orthorhombic Al6Pt2TaTi3 (Imm2, #44), neutral Ti vacancy (next to 10 Al and 2 Ti), 24-atom cell; HSE06 (remark: doubtful: the average over energy may be far from the value at the Fermi level itself, and can even change the other way); density of states within about 0.4 eV of the Fermi level: 0.483 states/eV per atom
CaPtGe (P21/c), (001) surface, 10.5 Å film; PBEsol; work function: 3.88 eV
HfNb2Sn (P21/m), (100) surface, 8.5 Å film; r2SCAN+SOC; density of states within about 0.2 eV of the Fermi level: 0.845 states/eV per atom
Y4GeBiTe2 (P2/m); HSE06; formation energy: -1.41 eV/atom